Calculated properties

BaSnO2 (space group P21/c) by DFT-PBEsol -> shortest interatomic distance 2.059 Å
TaMoO4 (space group P21/c) by DFT-PBE -> shortest interatomic distance 2.001 Å
InAlO$_{3}$ (space group No. 9) by DFT-PBE -> shortest interatomic distance 1.762 Å
GaAlS3 (space group Cc) by DFT-r2SCAN -> shortest interatomic distance 2.183 Å